- TaLaN2O (space group Ima2): GGA-PBEsol formation energy from the elements -2.09 eV/atom
- Cu2CaSiSe4 (space group I-42m): HSEsol cell volume per atom 22.6 Å3/atom
- La2Pt2Zn (space group Immm): r²SCAN cell volume per atom 22.8 Å3/atom
- ZnSrBaGe (space group Amm2): HSE average DOS within approximately ±0.2 eV of the Fermi level 0.456 states/eV per atom, mean carrier speed at the Fermi energy 2.286 10⁵ m/s, isotropic shear modulus μ (Hill approximation) 16.81 GPa, Young's modulus (Voigt–Reuss–Hill average) 41.47 GPa, Poisson's ratio (Voigt–Reuss–Hill average) 0.234, speed of sound (longitudinal, polycrystalline) 3.264 km s⁻¹
- InIr2Hf (space group P4/mmm): GGA-PBEsol (remark: without LO-TO splitting) maximum zone-center phonon frequency (no LO-TO splitting) 196 cm-1
- CdHgZn2Te3Se (space group Cm): MACE-MPA-0+D3(BJ) (machine-learned potential) bulk modulus K 46 GPa
- Sc4P3S (space group Cmmm): GGA-PBEsol average DOS within approximately ±0.2 eV of the Fermi level 0.213 states/eV per atom, isotropic shear modulus μ (Hill approximation) 72.45 GPa, Young's modulus (Voigt–Reuss–Hill average) 176.9 GPa, Poisson's ratio (Voigt–Reuss–Hill average) 0.221, speed of sound (longitudinal, polycrystalline) 7.555 km s⁻¹, S-wave velocity of the polycrystalline material 4.520 km s⁻¹
- SrSi2-type BaSi2: PBEsol+D3 wavenumber of the lowest-lying optical phonon at the Brillouin zone centre (negative if imaginary) 56.76 cm-1
- Rh2LaP2 (space group I4/mmm): PET-OMat-S (machine-learned potential) isotropic shear modulus μ (Hill approximation) 20.69 GPa, Young's modulus (Voigt–Reuss–Hill average) 58.00 GPa, C11 215.4 GPa, C12 91.44 GPa, C13 73.55 GPa, C33 88.68 GPa
- HfTaPt4 (space group Cmmm): MACE-MPA-0 (machine-learned potential) cell volume per atom 16.9 Å3/atom
- SrBa3Cl4Br4 (space group I4mm): PET-OMAD-S (machine-learned potential) cell volume per atom 33.1 Å3/atom
- Cd7Se4Te3 (space group R3m): HSE calculated energy gap 0.00 eV